First-principles data

gas-phase reaction Al(N(CH3)2)2(MeCp) → Al(N(CH3)2)(CH3N)(MeCp) + CH3; a collision-limit estimate on CCSD(T)//PBE0-D3(BJ) with Lindemann falloff (remark: not checked against measurements); log10 of an upper bound on the rate constant in s⁻¹ (300 °C, in 100 Pa of N2) -11.9
the gas-phase reaction Al(N(CH3)2)F2 → Al(CH3N)F2 + CH3; a collision-limit estimate on r2SCAN-D4//PBE0-D3(BJ) with Lindemann falloff (remark: not checked against measurements); log10 of an upper bound on the rate constant in s⁻¹ (300 °C, in 100 Pa of N2) -10.9